cubic perovskite strontium titanate, interstitial C atom (Cᵢ) by HSE06 (remark: the perfect host is probably unstable at 0 K; this charge state isn't settled) => nearest-neighbour distance dNN of C (neighbour: O), charge +4 1.27 Å, nearest-neighbour distance dNN of C (neighbour: O), charge -1 1.33 Å, nearest-neighbour distance dNN of C (neighbour: O), charge -2 1.40 Å
trigonal yttrium oxyfluoride, C-on-Y substitution (C_{Y}) by r²SCAN => nearest-neighbour distance dNN of C (neighbour: O), charge -3 1.27 Å, C off-site displacement, q = -3 1.94 Å
B-tantalum pentoxide (C2/c, #15), C-on-Ta substitution (C_{Ta}) by HSE06 (remark: this charge state isn't settled) => nearest-neighbour distance dNN of C (neighbour: O), charge +3 1.27 Å, C off-site displacement, q = +3 1.41 Å, nearest-neighbour distance dNN of C (neighbour: O), charge +2 1.27 Å, C off-site displacement, q = +2 1.41 Å, nearest-neighbour distance dNN of C (neighbour: O), charge -1 1.25 Å, C off-site displacement, q = -1 1.14 Å
zircon-type hafnium silicate, C-on-O substitution (C_{O}) by DD-RSH-CAM => nearest-neighbour distance dNN of C (neighbour: O), charge +6 1.21 Å, C off-site displacement, q = +6 1.96 Å, nearest-neighbour distance dNN of C (neighbour: O), charge +4 1.12 Å, C off-site displacement, q = +4 1.03 Å, nearest-neighbour distance dNN of C (neighbour: Si), charge 0 1.78 Å, C off-site displacement, q = 0 0.19 Å
cubic Y2O3 (Ia-3), C on O's site by r²SCAN => nearest-neighbour distance dNN of C (neighbour: O), charge +4 1.30 Å, C off-site displacement, q = +4 2.23 Å, nearest-neighbour distance dNN of C (neighbour: O), charge +3 1.40 Å, C off-site displacement, q = +3 2.18 Å, nearest-neighbour distance dNN of C (neighbour: O), charge +2 1.34 Å, C off-site displacement, q = +2 1.22 Å
o-hafnium oxide (Pca2₁, #29), C-on-Hf substitution (C_{Hf}) by r²SCAN => nearest-neighbour distance dNN of C (neighbour: O), charge +4 1.25 Å, C off-site displacement, q = +4 1.15 Å, nearest-neighbour distance dNN of C (neighbour: O), charge +3 1.28 Å, C off-site displacement, q = +3 1.27 Å, nearest-neighbour distance dNN of C (neighbour: O), charge +1 1.28 Å, C off-site displacement, q = +1 1.27 Å
normal spinel magnesium aluminate, C-on-Mg substitution (C_{Mg}) by r²SCAN => nearest-neighbour distance dNN of C (neighbour: O), charge -2 1.30 Å, C off-site displacement, q = -2 1.71 Å
YAG garnet, C-on-Y substitution (C_{Y}) by HSE06 => nearest-neighbour distance dNN of C (neighbour: O), charge +1 1.28 Å, C off-site displacement, q = +1 1.59 Å, nearest-neighbour distance dNN of C (neighbour: O), charge 0 1.37 Å, C off-site displacement, q = 0 1.32 Å, nearest-neighbour distance dNN of C (neighbour: O), charge -1 1.38 Å, C off-site displacement, q = -1 0.86 Å
Pb2ZrTiO6 (R3m), C on Pb's site, on the 3a site with 9 O neighbours at a mean 2.77 Å by HSE06 (remark: this charge state isn't settled) => nearest-neighbour distance dNN of C (neighbour: O), charge +2 1.27 Å, C off-site displacement, q = +2 1.58 Å, nearest-neighbour distance dNN of C (neighbour: O), charge 0 1.29 Å, C off-site displacement, q = 0 1.63 Å, nearest-neighbour distance dNN of C (neighbour: O), charge -4 1.45 Å, C off-site displacement, q = -4 2.34 Å
B-niobium pentoxide (C2/c, #15), C-on-O substitution (C_{O}), Wyckoff position 8f, coordinated by 2 Nb at 1.94 Å on average by HSE06 (remark: this charge state isn't settled) => nearest-neighbour distance dNN of C (neighbour: O), charge +6 1.26 Å, C off-site displacement, q = +6 1.92 Å, nearest-neighbour distance dNN of C (neighbour: O), charge +4 1.26 Å, C off-site displacement, q = +4 1.65 Å, nearest-neighbour distance dNN of C (neighbour: O), charge +1 1.27 Å, C off-site displacement, q = +1 0.93 Å
MgO (Fm-3m), C on Mg's site by HSE06 => nearest-neighbour distance dNN of C (neighbour: O), charge +2 1.29 Å, C off-site displacement, q = +2 0.97 Å, nearest-neighbour distance dNN of C (neighbour: O), charge +1 1.40 Å, C off-site displacement, q = +1 0.73 Å, nearest-neighbour distance dNN of C (neighbour: O), charge 0 1.22 Å, C off-site displacement, q = 0 0.48 Å
HZO (P2₁, #4), C-on-Zr substitution (C_{Zr}), alloy with ordered site occupancies by HSE06 => nearest-neighbour distance dNN of C (neighbour: O), charge +4 1.24 Å, C off-site displacement, q = +4 1.16 Å, nearest-neighbour distance dNN of C (neighbour: O), charge +2 1.27 Å, C off-site displacement, q = +2 1.29 Å, nearest-neighbour distance dNN of C (neighbour: O), charge 0 1.27 Å, C off-site displacement, q = 0 1.28 Å